First-principles data

According to MACE-MPA-0 (machine-learned potential), a Mo1 Ru1 V1(101) slab (P4/nmm, No. 129) (t_film = 11.5 Å) has an E_surf of 2.90 J/m².
According to rVV10, Mn1 Ni1 S4 (C2/m, No. 12) has a K0 of 51 GPa.
According to LAK, a Ge1 Mg2 Se4(101) slab (I-42m, No. 121) (t_film = 15.7 Å) has an ionization potential of 6.44 eV.
According to PBEsol, Nb_Ti (12-fold site) in As1 Ti2 (P31m, No. 157) (1 out of 18) has a substitution energy E_sub of 0.83 eV.